Calculated properties

SmGaSe2 [Pm] | MACE-MPA-0 (machine-learned potential) | B_0: 62 GPa
Nb4 Si4 Ta1 Ti1 [No. 83] | WC (remark: doubtful: it includes the strain energy of another functional's geometry) | enthalpy of formation: -0.7 eV atom⁻¹